## rhombohedral ordered RuSe0.25S1.75 (space group #146)
r²SCAN results
V/N: 15.2 A^3/atom

## tetragonal ZrVN (space group #129)
r²SCAN results
V/N: 12.7 A^3/atom